DFT results

r2SCAN+rVV10 run on substitutional defect Mn_Se in an unsupported 2H-WSe2 sheet one monolayer thick (remark: such values missed their lab check) finished: transition level above valence band (+1/0) = -0.13 eV, transition level below conduction band (+1/0) = 1.83 eV, transition level relative to the vacuum level (+1/0) = -5.47 eV, transition level above valence band (0/-1) = 1.71 eV, transition level below conduction band (0/-1) = -0.01 eV, transition level relative to the vacuum level (0/-1) = -3.63 eV
r2SCAN with semicore states run on amorphous oxide with a metal composition of In:Ga:Zn = 10:1:1, In atom (bonded to 6 O at 2.11 to 2.62 Å), undefected host, quenched structure no. 3 (remark: such values missed their lab check, which had only other elements; a learned potential made the glass; the sign means little, as η is near 1) finished: quadrupole coupling C_Q of ¹¹⁵In = -123 MHz
DFT-HSE06 run on interstitial O near the interface of amorphous HfO2 on amorphous SiO2, 2.2 Å into the amorphous SiO2 from interface 2, bonded to 1 O + 1 Si at charge 0, bonded to 1 Hf + 1 Si at charge -2 (remark: one site in one model) finished: net spin moment (charge state 0) = 0.00 μB, length of the O atom's shortest bond, to O (charge state 0) = 1.451 Å, intrinsic atomic orbital (IAO) charge of the O atom (charge state 0) = -0.46 e
DFT-r2SCAN run on amorphous gallium-zinc oxide (2:1 Ga:Zn), O atom (bonded to 1 Ga and 2 Zn; 3.91 Å from the defect) at interstitial H (charge -1; as H on metal; nearest metals Zn at 1.6 Å, Zn at 1.7 Å, Zn at 2.4 Å, Zn at 2.8 Å and Ga at 3.5 Å) (remark: not checked against measurements; a learned potential made the glass; usually not the lowest form at this charge; includes a lasting rearrangement of the glass; without the cell's charged background, about 0.2 eV higher per unit of positive charge; with the core hole its sign may differ) finished: initial-state O 1s binding-energy shift (relative to its element's mean in the defect-free film) = -0.51 eV, initial-state O 1s binding-energy shift (relative to the same atom without the defect) = 0.10 eV
r2SCAN+rVV10 run on monoclinic (P21/c) ZrO2 with Al on 3.12% of the cation sites and Ta on 3.12% of the cation sites, stress-free, one quasi-random Zr30AlTaO64 cell finished: mean Bader charge of Al = 2.60 e, mean Bader charge of Zr = 2.68 e, mean Bader charge of Ta = 3.03 e, mean Bader charge of O = -1.34 e
DFT-HSE06 run on an O vacancy near the interface of amorphous Al2O3 on amorphous SiO2, 4.4 Å into the amorphous Al2O3 from interface 1, at a site bonded to 3 Al (remark: one site in one model; shallow levels aren't counted; a lower structure may be missing) finished: stable charge with the Fermi level at the VBM of amorphous Al2O3 = 2 e, stable charge with the Fermi level at the CBM of amorphous Al2O3 = -2 e
r2SCAN with semicore states run on amorphous In-Ga oxide (In:Ga = 1:2), O atom (bonded to 2 In and 2 Ga at 2.00 to 2.20 Å), defect-free, quenched sample 1 (remark: such values missed their lab check; a learned potential made the glass) finished: quadrupole coupling C_Q of ¹⁷O = -1.77 MHz
harmonic transition-state theory on r2SCAN+rVV10//rev-vdW-DF2 run on IrO3* dissociation to IrO2* + O* at the (211) surface of iridium (remark: the same calculation in rev-vdW-DF2 missed its lab check on barriers) finished: log10 of the forward rate constant in s⁻¹ (200 °C) = 8.3, log10 of the forward rate constant in s⁻¹ (300 °C) = 9.1, log10 of the forward rate constant in s⁻¹ (400 °C) = 9.7, log10 of the backward rate constant in s⁻¹ (300 °C, per site at unit coverages) = -3.5
DD-r2SCAN run on rutile tin dioxide, O vacancy (V_O), ground-state configuration in each charge state (remark: the supercell may bias an open shell's anisotropy; not checked against measurements) finished: lowest principal value of the elastic dipole (positive if it expands the crystal) (charge +1, Fermi level at the valence band top) = -1.5 eV, middle principal value of the elastic dipole (positive if it expands the crystal) (charge +1, Fermi level at the valence band top) = 2.2 eV, highest principal value of the elastic dipole (positive if it expands the crystal) (charge +1, Fermi level at the valence band top) = 3.3 eV
r2SCAN with HSE06 band edges run on ordered In0.125Al0.875N [No. 8], Hf at the Al position (Hf_Al), ordered alloy, 4-fold N-coordinated 4b site, mean host bond length 1.89 Å, μ(Hf) = -4.1 eV and μ(Al) = -3.06 eV with respect to the elements (remark: a lower state may be missing; not checked against measurements) finished: formation energy with Fermi level at valence band top (charge +1) = -1.19 eV, formation energy with Fermi level in mid gap = 1.07 eV
HSE06 on r2SCAN geometries run on glassy InGaZnO4, O atom (bonded to 1 In, 2 Ga and 1 Zn; 2.95 Å from the defect) at interstitial H (charge +1; as a hydroxyl; nearest metals Ga at 2.4 Å, Zn at 2.4 Å, Zn at 2.5 Å, Zn at 2.8 Å and Ga at 2.9 Å) (remark: such values missed their lab check; a learned potential made the glass) finished: quadrupole coupling C_Q of ¹⁷O = 2.55 MHz
r2SCAN+rVV10//rev-vdW-DF2 run on H abstraction from adsorbed BHOC(CH3)(CHC(CH3)(O)), giving BOC(CH3)(CHC(CH3)(O))* + H*, on Mo(321) (remark: the same calculation in rev-vdW-DF2 missed its lab check) finished: activation barrier from the adsorbed reactant = 0.20 eV